First-principles data

At the r2SCAN meta-GGA level, a (100)-oriented CaSc₄Pd₅ surface (P4/mmm, tetragonal) (CaSc₄ termination above 5 Pd and, on the other side, 5 Pd termination above CaSc₄) shows an average surface energy of the two slab faces of 1.62 J m⁻² and a half the trace of the mean surface stress tensor (tensile positive) of 0.6 N/m.

At the r2SCAN meta-GGA level, a (101)-oriented Y₂Ni₂Sn surface (Immm, orthorhombic) (a half layer of Y termination above Sn and, on the other side, a half layer of Y termination above 2 Ni) shows an average surface energy of the two slab faces of 1.43 J m⁻² and a half the trace of the mean surface stress tensor (tensile positive) of 1.1 N/m.

At the r2SCAN meta-GGA level, a (001)-oriented PuPt₂In₇ surface (I4/mmm, tetragonal) (2 In termination above Pt and, on the other side, PuIn termination above 2 In) shows an average surface energy of the two slab faces of 0.82 J m⁻² and a half the trace of the mean surface stress tensor (tensile positive) of -0.3 N/m.

According to r2SCAN meta-GGA, a (110)-oriented cubic Laves phase TmAl₂ surface (TmAl termination above Al and, on the other side, Al termination above TmAl) has an average surface energy of the two slab faces of 1.56 J m⁻² and a half the trace of the mean surface stress tensor (tensile positive) of 0.9 N/m.

According to r2SCAN meta-GGA, a (101)-oriented Cr₃PdN surface (P4̄m2, tetragonal) (a half layer of Cr termination above CrPdN) has an average surface energy of the two slab faces of 2.20 J m⁻² and a half the trace of the mean surface stress tensor (tensile positive) of 1.3 N/m.

At the r2SCAN meta-GGA level, the (02-21) surface of BaGe7P12 (R-3) (ending in P over Ge and, on the other side, ending in P over P) shows an average surface energy of the two slab faces of 0.72 J m⁻² and a half the trace of the mean surface stress tensor (tensile positive) of 0.4 N/m.

At the r2SCAN meta-GGA level, a (101̄1)-oriented Y₆VO₁₂ surface (R3̄, rhombohedral) (O termination above V and, on the other side, O termination above Y) shows an average surface energy of the two slab faces of 1.03 J m⁻² and a half the trace of the mean surface stress tensor (tensile positive) of -0.7 N/m.

At the r2SCAN meta-GGA level, the (110) surface of Ag3Zn5 (Cmmm) (ending in Ag over Zn and, on the other side, ending in AgZn over Ag) shows an average surface energy of the two slab faces of 0.92 J m⁻² and a half the trace of the mean surface stress tensor (tensile positive) of 0.4 N/m.

According to r2SCAN meta-GGA, a (112)-oriented CuFe₂InSe₄ surface (I4̄2m, tetragonal) (3 Se termination above Se and, on the other side, CuFe₂In termination above Se) has an average surface energy of the two slab faces of 0.38 J m⁻² and a half the trace of the mean surface stress tensor (tensile positive) of 0.7 N/m.

According to r2SCAN meta-GGA, a (111)-oriented B2 MgAg surface (Pm3̄m, cubic) (Ag termination above Mg and, on the other side, Mg termination above Ag) has an average surface energy of the two slab faces of 1.12 J m⁻² and a half the trace of the mean surface stress tensor (tensile positive) of 0.6 N/m.

At the r2SCAN meta-GGA level, a (100)-oriented L10 NiCu surface (Ni termination above Cu and, on the other side, Cu termination above Ni) shows an average surface energy of the two slab faces of 2.11 J m⁻² and a half the trace of the mean surface stress tensor (tensile positive) of 1.4 N/m.

According to r2SCAN meta-GGA, a (001)-oriented SrMg₂InGe surface (I4mm, tetragonal) (a half layer of Sr termination above Ge and, on the other side, a half layer of Sr termination above In) has an average surface energy of the two slab faces of 0.91 J m⁻² and a half the trace of the mean surface stress tensor (tensile positive) of 0.9 N/m.

At the r2SCAN meta-GGA level, the (10-11) surface of Sn2TaNbS4 (P-6m2) (ending in half a plane of S over S and Nb and, on the other side, ending in half a plane of S over Sn, S, S and Ta) shows an average surface energy of the two slab faces of 0.91 J m⁻² and a half the trace of the mean surface stress tensor (tensile positive) of 0.2 N/m.

At the r2SCAN meta-GGA level, a (100)-oriented Cu₂InAlSeS₃ surface (P1, triclinic) (Cu termination above S and Cu and, on the other side, S termination above In) shows an average surface energy of the two slab faces of 0.50 J m⁻² and a half the trace of the mean surface stress tensor (tensile positive) of -0.2 N/m.

At the r2SCAN meta-GGA level, a (001)-oriented Y₂B₅ surface (P2₁/c, monoclinic) (2 Y termination above B and, on the other side, B termination above Y) shows an average surface energy of the two slab faces of 2.24 J m⁻² and a half the trace of the mean surface stress tensor (tensile positive) of 1.3 N/m.

At the r2SCAN meta-GGA level, the (100) surface of Ta3Sb (Pm-3n) (ending in Ta2Sb over Ta and, on the other side, ending in Ta over Ta2Sb) shows an average surface energy of the two slab faces of 2.41 J m⁻² and a half the trace of the mean surface stress tensor (tensile positive) of 2.0 N/m.

According to r2SCAN meta-GGA, the (101) surface of Hg2SnSiP4 (I-4) (ending in half a plane of P over Hg, P and Sn and, on the other side, ending in half a plane of P over Hg) has an average surface energy of the two slab faces of 0.65 J m⁻² and a half the trace of the mean surface stress tensor (tensile positive) of 0.9 N/m.

At the r2SCAN meta-GGA level, the (011) surface of Co2As (Amm2) (ending in Co over As and, on the other side, ending in Co over As, Co and Co) shows an average surface energy of the two slab faces of 1.52 J m⁻² and a half the trace of the mean surface stress tensor (tensile positive) of 1.5 N/m.

At the r2SCAN meta-GGA level, the (01-15) surface of NaVS2 (R3m) (ending in VS2 over Na and, on the other side, ending in Na over VS2 and Na) shows an average surface energy of the two slab faces of 0.49 J m⁻² and a half the trace of the mean surface stress tensor (tensile positive) of 1.1 N/m.

At the r2SCAN meta-GGA level, a (100)-oriented Y₂Ni₃PdGa₄ surface (P4̄m2, tetragonal) (YNiPdGa₂ termination above YNi₂Ga₂ and, on the other side, YNi₂Ga₂ termination above YNiPdGa₂) shows an average surface energy of the two slab faces of 1.50 J m⁻² and a half the trace of the mean surface stress tensor (tensile positive) of 0.9 N/m.

At the r2SCAN meta-GGA level, a (100)-oriented β-Ti₃Au surface (Ti₂Au termination above Ti and, on the other side, Ti termination above Ti₂Au) shows an average surface energy of the two slab faces of 2.19 J m⁻² and a half the trace of the mean surface stress tensor (tensile positive) of 2.0 N/m.

At the r2SCAN meta-GGA level, a (111)-oriented HfRhCuSn surface (F4̄3m, cubic) (a half layer of Sn termination above Rh and, on the other side, a half layer of Sn termination above Cu) shows an average surface energy of the two slab faces of 1.59 J m⁻² and a half the trace of the mean surface stress tensor (tensile positive) of 2.3 N/m.

According to r2SCAN meta-GGA, a (001)-oriented BaPtAuSn₂ surface (P4/nmm, tetragonal) (a half layer of Ba termination above Sn and, on the other side, a half layer of Ba termination above Pt) has an average surface energy of the two slab faces of 0.92 J m⁻² and a half the trace of the mean surface stress tensor (tensile positive) of 0.0 N/m.

At the r2SCAN meta-GGA level, a (100)-oriented Ti₆Ga₂C surface (Fm3̄m, cubic) (Ti₂Ga₂ termination above Ti₄C and, on the other side, Ti₄C termination above Ti₂Ga₂) shows an average surface energy of the two slab faces of 1.89 J m⁻² and a half the trace of the mean surface stress tensor (tensile positive) of 2.1 N/m.

At the r2SCAN meta-GGA level, a (211)-oriented Ca₃Ni₄Si₄ surface (I4̄3m, cubic) (Ca (out of CaNiSi) termination above Si and, on the other side, NiSi (out of CaNiSi) termination above 2 Ni) shows an average surface energy of the two slab faces of 1.38 J m⁻² and a half the trace of the mean surface stress tensor (tensile positive) of 1.2 N/m.

According to r2SCAN meta-GGA, a (101)-oriented RbCuPdF₅ surface (Imma, orthorhombic) (2 F termination above Rb and, on the other side, 2 F termination above F) has an average surface energy of the two slab faces of 0.26 J m⁻² and a half the trace of the mean surface stress tensor (tensile positive) of 0.6 N/m.

At the r2SCAN meta-GGA level, the (11-20) surface of MgIn2TiO6 (R3) (ending in O over O and O and, on the other side, ending in 2 O over O) shows an average surface energy of the two slab faces of 1.36 J m⁻², an energy of occupied surface states above the valence band maximum of 0.46 eV, a lowest empty surface level below the bottom of the conduction band of 0.32 eV and a half the trace of the mean surface stress tensor (tensile positive) of 1.7 N/m.

At the r2SCAN+rVV10 level, a (100)-oriented ordered Mg₀.₂₅Hg₀.₇₅Te surface (Pmn2₁, orthorhombic) (MgHgTe₂ termination above Hg₂Te₂ and, on the other side, Hg₂Te₂ termination above MgHgTe₂) shows an average surface energy of the two slab faces of 0.27 J m⁻² and a half the trace of the mean surface stress tensor (tensile positive) of 0.3 N/m.

At the r2SCAN meta-GGA level, a (100)-oriented half-Heusler yttrium palladium bismuthide surface (YBi termination above Pd and, on the other side, Pd termination above YBi) shows an average surface energy of the two slab faces of 1.07 J m⁻² and a half the trace of the mean surface stress tensor (tensile positive) of 0.7 N/m.

According to r2SCAN meta-GGA, a (101̄3)-oriented ZnSbAsO₆ surface (P3̄1c, trigonal) (a half layer of O termination above O, As, O, Zn, O, As, O, 2 O and SbO₂ and, on the other side, a half layer of O termination above SbO₂, Zn, SbO₂, 2 O and O) has an average surface energy of the two slab faces of 0.84 J m⁻², an energy of occupied surface states above the valence band maximum of 0.53 eV and a half the trace of the mean surface stress tensor (tensile positive) of 0.6 N/m.

According to r2SCAN meta-GGA, the (001) surface of RhIr3 (I4/mmm) (ending in 2 Ir over RhIr and, on the other side, ending in RhIr over 2 Ir) has an average surface energy of the two slab faces of 3.08 J m⁻² and a half the trace of the mean surface stress tensor (tensile positive) of 3.2 N/m.

According to r2SCAN meta-GGA, a (111)-oriented Heusler Ru₂TiSi surface (Ti termination above Ru and, on the other side, Ru termination above Si) has an average surface energy of the two slab faces of 3.17 J m⁻² and a half the trace of the mean surface stress tensor (tensile positive) of 3.3 N/m.